First-principles data

Formula; Symmetry; Theory; Result
TaPt2; Immm; DFT (PBEsol); "density of states within about 0.2 eV of the Fermi level 0.507 states/eV per atom; mean Fermi velocity 6.221 10⁵ m/s; shear modulus (Hill average) 121.7 GPa; Young's modulus (Hill average) 319.5 GPa; Drude plasma energy (mean over directions) 6.075 eV; resistivity times mean free path, ρλ (mean over directions) 9.261 10⁻¹⁶ Ω m²"
GaIn3P2Sb2; R3m, #160; TPSS; density of states within about 0.2 eV of the Fermi level 0.032 states/eV per atom